Simulation summary

formula & space group & method & remark & energy of mixing from GeO2 and SiO2 in the P42/mnm structure [meV/atom] \\
\hline
ordered Si$_{0.25}$Ge$_{0.75}$O$_{2}$ & Immm & RPBE & doubtful: it includes the strain energy of another functional's geometry & 23.12 \\